SnCSi2O8 (space group C2), +3% biaxial strain in the (010) plane by PBE => longest distance from Sn to its first shell of neighbours 1.993 Å, strain normal to the (010) plane -1.485 %
Ca3FeN3 (space group P6_3/m, hexagonal) by PBEsol => density 3.358 g/cm³, mean distance to the nearest neighbour 2.045 Å, lattice constant a 7.107 Å, lattice constant c 4.931 Å, mean distance from the Ca site to its 6 nearest neighbours 2.566 Å
ordered Cd0.5Zn0.5O (space group P3m1, trigonal), +2% biaxial strain in the (0001) plane by PBE => energy relative to the unstrained cell 4.643 meV/atom, mean in-plane stress, positive in tension 2.615 GPa
PbCaSn2O6 (space group P4/mmm, tetragonal) by revTPSS (remark: doubtful: it includes the strain energy of another functional's geometry) => formation energy -1.77 eV per atom
Y3Ga8 (space group Immm, orthorhombic) by PET-OMat-S (machine-learned potential) => lowest optical phonon at the zone centre (negative if imaginary) -41.38 cm⁻¹
MnFe3 (space group P2/m, monoclinic) by PBE => volume 11.3 Å³ per atom
Ga3BIn (space group Pm-3m) by r²SCAN => bulk modulus 62 GPa
cesium sodium yttrium chloride (space group P4/mmm, tetragonal), at 8 GPa by PBEsol => theoretical smallest direct gap 3.753 eV
aluminum oxychloride (space group Pmmn, orthorhombic), +2% uniaxial strain along [100] by MACE-MPA-0+D3(BJ) (machine-learned potential) => energy relative to the unstrained cell 3.262 meV/atom, uniaxial stress, positive in tension 3.307 GPa
15R-silicon carbide, +2.4% biaxial strain in the (0001) plane by PBEsol => strain normal to the (0001) plane -0.477 %
ordered Mg0.5Zn0.5SnO3 (space group Cm, monoclinic) by rigid-ion Morse (force field) => volume 12.0 Å³ per atom
MnZnSe2 (space group P3m1), -2.4% biaxial strain in the (11-20) plane, other dimensions held by BLYP => largest spin moment on one atom 4.273 μB, energy relative to the unstrained cell 11.23 meV/atom, mean in-plane stress, positive in tension -2.866 GPa